Calculated properties

Within rev-vdW-DF2, the reaction SiH3N(CH3)2* → N(CH3)2* + SiH3* on Ni-terminated δ-Ni2Si(100) (axes b < a < c) precovered with 3.8 N(CH3)2 per nm² (slab area 1.05 × 10⁻¹⁴ cm² per cell) (remark: this method missed its lab check on clean surfaces' barriers; the barrier may be too high, as the path starts above the reactants' lowest state; the layer rearranges into a higher form than its reference, and a lower one may exist) is found to have a transition-state energy referenced to the vapour-phase reactant of 0.63 eV and a ΔΔE_TS (covered − clean, each vs. gas phase) of 2.00 eV.
the reaction CH3CH(CH3)NCHCH* → CH3C(CH3)NCHCH* + H* on Al-terminated NiAl(100) was studied in harmonic transition-state theory on r2SCAN+rVV10//rev-vdW-DF2 (remark: the same calculation in rev-vdW-DF2 missed its lab check on barriers), where its log10(k1/s⁻¹), forward step, T = 200 °C equals 3.8, its log10(k1/s⁻¹), forward step, T = 300 °C equals 5.3, its log10(k1/s⁻¹), forward step, T = 400 °C equals 6.3 and its log10 of the site-normalized backward rate constant in s⁻¹ at unit coverages, 300 °C equals 6.5.
Within r2SCAN meta-GGA, a substitutional La impurity at the Zr site neighboring a substitutional Sr impurity at the Hf site (La_Zr–Sr_Hf) in ordered Hf0.5Zr0.5O2 [Pc, No. 7] (polar orthorhombic phase, alternating Hf/Zr (001) layers, charge state -1) (remark: such values missed their lab check) is found to have an initial-state O 1s BE shift vs. pristine bulk (one atom, 1.7 Å from defect center) of 2.47 eV, an initial-state O 1s BE shift vs. pristine bulk (one atom, 1.9 Å from defect center) of -0.40 eV, an initial-state O 1s BE shift vs. pristine bulk (one atom, 2.3 Å from defect center) of -0.51 eV, an initial-state O 1s BE shift vs. pristine bulk (one atom, 2.8 Å from defect center) of -0.39 eV, an initial-state O 1s core-level binding-energy shift relative to the perfect crystal (single atom 3.0 Å from the defect center, lower value of the 2 inequivalent sites at that distance) of -0.57 eV and an initial-state O 1s core-level binding energy shift relative to the pristine crystal for an atom 3.0 Å from the defect center (higher value of 2 inequivalent site types at that distance) of -0.44 eV.
Within rev-vdW-DF2, the band of the Hf-N stretch of NH2 bonded to Hf (one mode per cell) at the reacting site before the step N-HfCl2(NH2)* + NH3 → N-HfCl(NH2)2* + HCl (earlier: HfCl4 binds at N-H and loses Cl as HCl, then NH3 replaces the grafted group's Cl with NH2, releasing HCl) on β-Si3N4(0001) with 6.0 NH2 and 6.0 NH per nm² (1.5 nm² cell) (remark: not checked against measurements; less sure, as it couples to atoms that were held) is found to have an out-of-plane IR intensity per cell of 1.4 km/mol.
Within HSE06 on r2SCAN+rVV10 geometries, Sr-doped polar orthorhombic Hf0.5Zr0.5O2 (Pca2₁) with Sr on 3.12% of cation sites and charge-compensating vacancies on 1.56% of O sites (εxx = εyy = -1% referred to the polar phase's (111) plane, this phase's own lowest-energy orientation, one SQS realization, Zr16Hf15SrO63) (remark: not checked against measurements) is found to have a relative energy with respect to the ferroelectric Pca2_1 film of 0.0 meV per formula unit.
Within PBEsol ΔSCF on r2SCAN+rVV10 geometries, an N atom (in C8H19N2OW; bonded to C and W, and to Ga of the surface) of the adsorbed product of the step O-W(NtBu)2(NMe2)* + H2O → O-W(NtBu)2(OH)* + HNMe2 (earlier: W(NtBu)2(NMe2)2 binds at O-H and loses NMe2 as HNMe2) on amorphous InGaZnO4 surface with OH at an areal density of 6.9 nm⁻² (coverage = 0.86/nm2) (remark: its lab check passed, but had no case like this; one small patch, and a learned potential made the glass; the surface is metastable, as it has a lower form; the product may have lower forms) is found to have a N 1s BE (vs. E_vac of the adsorbate-free surface, one-point calibration to experiment) of 402.26 eV.
Within r2SCAN meta-GGA, a substitutional Rh impurity at the Ce site (Rh_Ce) in ceria (cerium(IV) oxide) (remark: the spin is unsure) is found to have a number of singly occupied orbitals in the +5 charge state of 2, a number of singly occupied orbitals in the +4 charge state of 1, a number of singly occupied orbitals in the +1 charge state of 0.0, a number of singly occupied orbitals in the 0 charge state of 1, a number of singly occupied orbitals in the -1 charge state of 0.0 and a number of singly occupied orbitals in the -3 charge state of 0.0.
Within r2SCAN meta-GGA, planar-constrained hexagonal h-AlN with 16.7% of the cations replaced by Mg and 16.7% by Hf (epitaxially strained to the (0001) plane of the wurtzite phase at -2% biaxial strain, single Al32Mg8Hf8N48 SQS) (remark: not checked against measurements) is found to have a relative energy with respect to the wurtzite film of 406.8 meV per formula unit.
Within r2SCAN with a full core hole, an O atom (neighbours In at 2.12 Å (which has 5 O), In at 2.21 Å (5 O), In at 2.21 Å (6 O), In at 2.23 Å (6 O); 2.67 Å from the defect) at an O vacancy (charge 0; the missing O was bonded to 4 In; nearest metals In at 1.8 Å, In at 2.0 Å, In at 2.4 Å, In at 2.6 Å and In at 3.3 Å) in amorphous In-Ga oxide (In:Ga = 3:1) (1 eV broadening, energy scale calibrated to ZnO's measured peak) (remark: not checked against measurements; a learned potential made the glass; it may ionize in a larger cell) is found to have an O K-edge XANES peak height (absolute cross section, peak 1 of 2) of 1.10 Mb and an O K-edge XANES peak height (absolute cross section, 2nd of 2 peaks) of 0.88 Mb.
Within HSE06 on r2SCAN geometries, the metal with the most spin at an O vacancy holding one H (charge 0; with one electron trapped on metals) in a-In-Ga-O (cation ratio In:Ga = 1:2) (remark: not checked against measurements; a learned potential made the glass; this method's Ga and In couplings were 30 to 70% too small in two measured radicals; the isotropic part lacks core polarization; such forms are almost never the stable ones; some sites may ionize in a larger cell; some sites have a separate and much higher structure than the next lower charge's) is found to have an average Fermi contact coupling A_iso of ⁶⁹Ga over the 14 sites where that is Ga of 2486 MHz, a lowest isotropic hyperfine coupling of gallium-69 over 14 sites where that is Ga of 1362 MHz, a max. A_iso(⁶⁹Ga) of 14 sites where that is Ga of 3888 MHz and an A_iso of ⁶⁹Ga, 1σ scatter over 14 sites where that is Ga of 819 MHz.
Within RPBE//r2SCAN+rVV10, the reaction I* + H* → HI(g) (recombinative desorption) at neighbouring atoms of two dimers in one row (Ge-I and Ge-H) on Ge(001)-(2×1):H surface, apart from the reacting sites (slab model with a 2.56 nm² lateral cell) (remark: r2SCAN+rVV10 missed its lab check on barriers; no saddle was found) is found to have an activation energy of 1.89 eV.
Within HSE06 hybrid DFT, interstitial O near the a-HfO2/a-In2O3 interface (in In2O3 (amorphous), d = 1.0 Å from interface 1, bonded neighbours 1 Hf + 2 In and 2 Hf + 2 In in charge states +2 and -2, respectively) (remark: one site in one model; a metastable level; the glass itself may hold the carrier; the defect moves or rebonds away from this site; not converged with the cell's size; this method missed its lab check) is found to have a (+2/+1) charge transition level above the VBM of amorphous In2O3 of 1.76 eV, a trap level (+2/+1) below EC of a-In2O3 of 0.27 eV, a (+2/+1) charge transition level above the VBM of amorphous HfO2 of 2.04 eV, a trap level (+2/+1) below EC of a-HfO2 of 3.51 eV, a (+1/0) charge transition level above the VBM of amorphous In2O3 of 0.70 eV and a trap level (+1/0) below EC of a-In2O3 of 1.34 eV.
A surface O atom (bonded to Hf, and to Si of the adsorbate; accepting an H bond from O; 0.1 Å above the adsorbate-free surface's top heavy atom) beside reacted SiMe2Cl2 (split into C2H6ClSi (on Hf and O) and Cl (on Hf)) on HfO2(-111) (monoclinic, hydroxylated, 2.3 terminal OH nm⁻² + 2.3 bridging OH nm⁻²) (coverage = 0.76/nm2) was studied in r2SCAN+rVV10 (remark: other products may be lower), where its length of the O–Hf bond equals 2.05 Å, its substrate–adsorbate bond distance d(O–Si) equals 1.61 Å and its accepted H-bond length (H···acceptor, O donor) equals 2.10 Å.
the surface reaction N2* → 2 N* over the Al-terminated (10-11) plane of Ni2Al3 was studied in harmonic transition-state theory on rev-vdW-DF2 (remark: this method missed its lab check on barriers), where its log10(k1/s⁻¹), forward step, T = 200 °C equals 1.5, its log10(k1/s⁻¹), forward step, T = 300 °C equals 3.5, its log10(k1/s⁻¹), forward step, T = 400 °C equals 5.0, its log10 of the site-normalized backward rate constant in s⁻¹ at unit coverages, 300 °C equals -22.9 and its common logarithm of the reaction probability per molecule striking the surface from the gas at 300 °C equals -2.6.
Within LDA on r2SCAN+rVV10 geometries, a short-circuited Rh(111)/Hf0.5Zr0.5O2(111)/Rh(111) capacitor with the film in the ferroelectric Pca2_1 phase (6 cation planes thick, ordered alloy, fcc Rh strained to fit the film, abrupt single-domain model, polarization counted from cubic fluorite, with 1/2 O added for each outermost cation at its top interface, polarized toward the top interface) (remark: not checked against measurements; includes any change in the interface's reconstruction) is found to have an uncorrected reaction energy for adding oxygen to the stoichiometric interface from O2 at 0 K of -2.73 eV per O added.
Within ωB97X-D3(BJ), gaseous LaCl2(OtBu)⁻ (doublet, anion of: (tert-butoxo)dichlorolanthanum) is found to have a charge on the La atom from Hirshfeld population analysis (HPA) of 0.26 e, a Hirshfeld charge per Cl atom of -0.43 e, a t-butoxide ligand charge (Hirshfeld) of -0.39 e, a spin population (Hirshfeld) of the lanthanum atom of 0.94, a Hirshfeld atomic spin population of each Cl of 0.01 and a Hirshfeld α − β electron population of the tBuO ligand of 0.03.
A substitutional Al impurity at the Ga site neighboring a substitutional Mn impurity at the Ga site (Al_Ga–Mn_Ga) in gallium(III) nitride (+1 charge state, S = 3/2, symmetry close to C1) was studied in r2SCAN on HSE06 geometries, where its spin population summed over all Al atoms equals 0.01 electrons, its spin population summed over all Ga atoms equals 0.11 electrons, its spin population summed over all Mn atoms equals 2.90 electrons and its spin population summed over all N atoms equals -0.03 electrons.
Within rev-vdW-DF2, a 6-atom Re cluster on the bare AlN(10-10) surface (most favorable adsorption geometry found, cluster unreacted with the surface) (remark: the same calculation in r2SCAN+rVV10 missed its lab check; a larger cell may hold a lower, longer shape; the flat form isn't level) is found to have a −E_form per atom of the adsorbed cluster, relative to isolated adatoms (positive = stable) of 2.88 eV, a single-atom removal energy, referenced to an isolated adatom on the surface of 4.44 eV, an excess energy per atom relative to the bulk metal of 2.31 eV, an Eb = (E_slab + n E_atom − E_cluster/slab)/n of 5.78 eV, an energy required to break up into separate 4- and 2-atom clusters on the surface of 4.04 eV and an energy required to break up into separate 3- and 3-atom clusters on the surface of 4.93 eV.
A substitutional Ce impurity at the Mo site (Ce_Mo) in 2H-molybdenum diselenide was studied in HSE06 hybrid DFT, where its nearest-neighbour distance dNN of Ce (neighbour: Se), charge 0 equals 2.71 Å, its cerium displacement from the lattice site in the 0 charge state equals 0.02 Å, its nearest-neighbour distance dNN of Ce (neighbour: Se), charge -1 equals 2.71 Å and its cerium displacement from the lattice site in the -1 charge state equals 0.03 Å.
Within r2SCAN meta-GGA, an O atom (of a hydroxyl; neighbours In at 2.10 Å (which has 6 O), Zn at 2.11 Å (4 O), Zn at 2.43 Å (5 O); H at 0.968 Å; 0.97 Å from the defect) at interstitial H (charge +1; as a hydroxyl; nearest metals Zn at 2.5 Å, In at 2.6 Å, Zn at 2.6 Å, Zn at 2.6 Å and In at 3.0 Å) in a-In-Zn-O (cation ratio In:Zn = 1:2) (remark: such values missed their lab check; a learned potential made the glass; includes a lasting rearrangement of the glass) is found to have a ¹⁷O NMR quadrupolar coupling parameter C_Q of -6.52 MHz and an asymmetry parameter of the nuclear quadrupole interaction of 0.43.
V_As near the HfO2/InAs(001) interface (In-terminated InAs) (IF 1, upper cation-terminated (001) InAs face against HfO2, depth 5.0 Å in InAs, NN: 4 In) was studied in HSE06 hybrid DFT (remark: one site in one model; this method missed its lab check), where its Fermi contact coupling of 115In at the atom carrying the most spin, charge state -2 equals 2774.6 MHz.
Within transition-state theory with Eckart tunneling on ωB97M-V//ωB97X-D3(BJ), the gas-phase reaction Al(CH3CH(CH3)O)(CH3)2 + SiCl(OSiH3)3 → Al(CH3CH(CH3)O)(CH3)Cl + Si(CH3)(OSiH3)3 (second reactant: a molecular model of a chloride; surface modeled: silica) (remark: not checked against measurements; the pair has a much lower bound form, so the molecule may stay on the site instead; another of the model's groups binds in the highest saddle, which may lie too low) is found to have a log10 of the per-collision reaction probability at 100 °C in the high-pressure limit of -16.0, a log10 of the per-collision reaction probability at 200 °C in the high-pressure limit of -14.6, a log10 of the per-collision reaction probability at 300 °C in the high-pressure limit of -13.5 and a log10 of the per-collision reaction probability at 400 °C in the high-pressure limit of -12.8.
A substitutional Zr impurity at the Si site (Zr_Si) in titanium monosilicide [Pnma, No. 62] (Δμi ≤ 0 and vacancy E_f ≥ 0 as the only bounds on the rich limits, no limits from other compounds) was studied in r2SCAN meta-GGA (remark: not checked against measurements), where its dissolution energy of Zr from bulk Zr (Ti-rich) equals 2.20 eV and its dissolution energy of Zr from bulk Zr (Si-rich) equals 3.81 eV.
a short-circuited TiN(111)/HfO2(001)/TiN(111) capacitor with a polar Pca2_1 film and Ti-terminated electrodes (8 cation planes thick, rock-salt TiN strained to fit the film, abrupt single-domain model, polarization counted from cubic fluorite, with 1/2 O added for each outermost cation at its top interface, polarized toward the top interface) was studied in PBEsol on r2SCAN+rVV10 geometries (remark: not checked against measurements), where its top-interface n-type SBH change from its stoichiometric value equals -0.32 eV.
Within r2SCAN meta-GGA, Ru [Fm-3m] (in shear on (001) along [100], other stresses relaxed) is found to have a lowest vibrational frequency of a small supercell strained 3.5% in shear (rigid translations removed, imaginary shown as negative) of 2.60 THz.
Within ωB97M-V/SMD//B3LYP-D4, the second transition state for H2O cleaving the Si-Si bond of the Si model cluster Si(OH)3-SiF3 in water (3 further explicit waters, in pure water, associative path; at this point: Si-Si breaks and H transfer) is found to have a WBI(Si–Si_leaving) of 0.30, a central Si atomic charge (IAO) of 1.82 e and an IAO charge q(Si) of the leaving atom of 1.13 e.
Within HSE06 on r2SCAN geometries, an O atom (bonded to 1 Ga and 2 Zn; 3.63 Å from the defect) at interstitial H (charge -1; as a hydroxyl; nearest metals Zn at 2.4 Å, Zn at 2.4 Å, In at 2.6 Å, In at 2.7 Å and Ga at 3.1 Å) in amorphous 5:1:6 indium-gallium-zinc oxide (remark: such values missed their lab check; a learned potential made the glass; it may ionize in a larger cell; metals trap two of the electrons, and in HSE06 such forms are almost never as stable as charge +1) is found to have a ¹⁷O NMR quadrupolar coupling parameter C_Q of 4.50 MHz.
Within r2SCAN meta-GGA, As-site O at the As-core Frank partial dislocation of vacancy character in gallium(III) arsenide [F-43m, No. 216] (partial with b = 1/3⟨111⟩ bounding a (111) stacking fault, ξ ∥ ⟨110⟩, lowest-energy core of those found, 1 defect per 16.0 Å of line length) is found to have a nearest-neighbour distance of O in the bulk, charge state +1 of 2.01 Å and a Löwdin atomic charge on O in the bulk (q = +1) of -0.67 e.
Within rev-vdW-DF2, the band of the up-and-down vibration of H bonded to three W (mixed with the in-plane vibration of H bonded to three W; one mode per cell) at the reacting site after the step EtSH → SEt* + H* (EtSH dissociates at a bond to H) on clean W(110) (computational cell 1.1 nm² in area) (remark: such values missed their lab check in r2SCAN+rVV10; the product may have lower forms) is found to have a harmonic frequency of 1233 cm-1.
Within HSE06 hybrid DFT, a substitutional Sc impurity at the Si site (Sc_Si) in sinoite (disilicon dinitride oxide) (charge +1, spin 1, about C1 symmetry, nucleus: N with 2 Si at 1.75 to 1.76 Å and 1 Sc at 2.17 Å, with the most spin) is found to have a ¹⁴N principal hyperfine coupling constant (smallest in magnitude) of -5.33 MHz, a ¹⁴N HFC principal value Aii (second largest in magnitude) of -6.22 MHz, a largest-magnitude principal component of the nitrogen-14 hyperfine interaction of 49.5 MHz and a core-polarization correction to the ¹⁴N Fermi-contact hyperfine coupling of -18.5 MHz.
nickel [Fm-3m, No. 225] was studied in RPBE on rescaled PBEsol geometries (remark: not checked against measurements), where its bulk Sharvin conductance per unit area in the [111] direction at 300 K equals 1.66 ×10¹⁵ S/m².
Within PBEsol on rescaled r2SCAN geometries, a freestanding 3.11 nm thick membrane with (110) surface orientation, made of copper dialuminide [I4/mcm, No. 140] (29-layer slab, Al-terminated on both sides, outermost Al–Al interlayer spacing 1.35 Å before relaxation, ordered F adlayer on the top surface at 4.9 atoms/nm², transport along [001] at 300 K) (remark: not checked against measurements) is found to have a ballistic conductance per width G/W at -0.2 eV relative to the Fermi level of 27.5 G₀/nm, a ballistic conductance per width G/W at -0.1 eV relative to the Fermi level of 27.8 G₀/nm, a ballistic conductance per width G/W at +0.1 eV relative to the Fermi level of 28.4 G₀/nm and a ballistic conductance per width G/W at +0.2 eV relative to the Fermi level of 26.9 G₀/nm.